rev-vdW-DF2//r2SCAN+rVV10 predicts that the reaction N-H* + N-Hf(NH2)3* → (N)2Hf(NH2)2* + NH3 (condensation; following N-H* + HfCl4 → N-HfCl3* + HCl and then N-HfCl3* + NH3 → N-HfCl2(NH2)* + HCl and then N-HfCl2(NH2)* + NH3 → N-HfCl(NH2)2* + HCl and then N-HfCl(NH2)2* + NH3 → N-Hf(NH2)3* + HCl; the grafted Hf is bonded to one NH and one NH2 of the surface) on AlN(10-10), with one NH2 on each top Al and one H on each top N (0.93 nm² cell) (remark: not checked against measurements) has a reaction energy (to the separated products) of 1.36 eV, a reaction energy (to the separated products, at the best site found) of -0.22 eV, a reaction energy (to the adsorbed products, before desorption) of 0.21 eV and a desorption energy of the gaseous product of 1.15 eV.